Calculated properties

| Formula | Space group | System | Method | Remark | Result |
|---|---|---|---|---|---|
| Cu2GaAlS4 | I-4 | under biaxial strain of +1.5% in the (001) plane | PBE | - | hole mass (harmonic mean over directions) 0.533 m_e; energy relative to the unstrained cell 2.304 meV/atom; mean in-plane stress, positive in tension 1.330 GPa |
| In4SiGe3O14 | R-3m | -3% uniaxial strain along [1-100] | LDA | doubtful | hole mass (harmonic mean over directions) 2.197 m_e |
| YSc2N3 | Cmcm | - | r2SCAN | - | hole mass (harmonic mean over directions) 0.379 m_e; shear modulus (Hill average) 146.4 GPa; Young's modulus (Hill average) 350.2 GPa; Poisson's ratio (Hill average) 0.196; longitudinal speed of sound in a polycrystal 8.915 km/s |
| Sr2ZrHfO6 | P4/mmm | on the lattice of Sr2ZrTiO6 | LDA | doubtful | hole mass (harmonic mean over directions) 1.176 m_e |
| La2CrO6 | I-42m | - | PBE | doubtful | hole mass (harmonic mean over directions) 2.489 m_e |
| GaTiTaO6 | P42nm | - | LAK | - | hole mass (harmonic mean over directions) 1.853 m_e |
| BiSbS3 | Cm | on the lattice of BiSbSe3 | PBE+D3(BJ) | doubtful | hole mass (harmonic mean over directions) 0.665 m_e |
| MgSnS2 | - | sheet, +4% uniaxial strain along a shortest lattice vector | PBE | doubtful | hole mass (harmonic mean over directions) 1.363 m_e |